Simulation summary

Task: estimate the HSE06 result for H_i in the interfacial region of SiO$_{2}$ on Si(110) (0.0 Å into the Si from interface 2, bonded to 1 O at charge +1, bonded to 1 Si at charge -1, Fermi level at the VBM of Si, against H2 molecules) (remark: one site in one model; not checked against measurements).
Answer: formation energy (q = 0) 1.48 eV and formation energy (q = -1) 2.04 eV

Task: estimate the HSE06 result for interstitial hydrogen close to the interface of m-HfO$_{2}$(001) with amorphous SiO$_{2}$ (0.6 Å into the monoclinic HfO2 from interface 2, bonded to 1 O at charge +2, bonded to 1 Hf + 1 Si at charge -1, Fermi level at the VBM of monoclinic HfO2, against H2 molecules) (remark: one site in one model; a lower state of another sort isn't counted; the H stays a proton, with its electrons on the stack's own atoms; not checked against measurements).
Answer: formation energy (q = 0) 2.17 eV

Task: estimate the r²SCAN+rVV10//rev-vdW-DF2 result for Ta(CH$_{3}$O)$_{3}$(NH) adsorbed on the N termination of epsilon-TaN(10-11) (remark: the same calculation in rev-vdW-DF2 missed its lab check).
Answer: energy of formation from Ta(s), CH$_{4}$(g), H$_{2}$O(g), NH$_{3}$(g) and H$_{2}$(g) -3.64 eV

Task: estimate the optB88-vdW//rev-vdW-DF2 result for CCHCHCHO on W(110) (remark: the same calculation in rev-vdW-DF2 missed its lab check).
Answer: E$_{f}$ [CH$_{4}$(g)/H$_{2}$O(g)/H$_{2}$(g) reference] 2.29 eV

Q: What does HSE06 give for In-site P near the Al$_{2}$O$_{3}$/InP(001) interface with indium-terminated InP (0.9 Å into the InP from interface 1, the upper cation-terminated (001) face of InP against Al2O3, at a site bonded to 3 O + 2 P, Fermi level at the VBM of InP, against black P and tetragonal In) (remark: one site in one model; a charge may be bound only by the small cell; a hybrid's energy for a metal is a doubtful reference; not checked against measurements)?
A: The formation energy (q = -2) is 5.36 eV.

Task: estimate the rev-vdW-DF2 result for C2 adsorbed on Ru(0001) precovered with 5.9 N per nm² (1.02 nm² cell) (remark: this method missed its lab check on clean surfaces; the layer rearranges into a higher form than its reference, and a lower one may exist).
Answer: formation energy with CH$_{4}$(g) and H$_{2}$(g) as reference states 3.81 eV and ΔE$_{ads}$ relative to the clean surface (positive = weaker adsorption) 0.87 eV

Task: estimate the DD-PBE0 result for fluorine interstitial (F_i) in a-In-Ga-Zn-O with In:Ga:Zn = 2:2:1 (mean over sites, Fermi level at the conduction band minimum, against ½F2) (remark: a learned potential made the glass; not checked against measurements).
Answer: defect formation energy, q = -1 -3.65 eV

Q: What does r2SCAN give for a peroxide O-O bond arising from self-trapping of holes (net charge +2) in amorphous In-Ga-Zn-O with [In]:[Ga]:[Zn] = 5:1:3 (on atoms within a few Å of an O site at the top of the valence band, originally bonded to Zn at 2.00 Å, In at 2.09 Å, In at 2.14 Å, Fermi level at the conduction band minimum, against the perfect film) (remark: a learned potential made the glass; not checked against measurements, and a related check on crystals missed; one site in one model)?
A: The defect formation energy, q = +2 is 2.18 eV.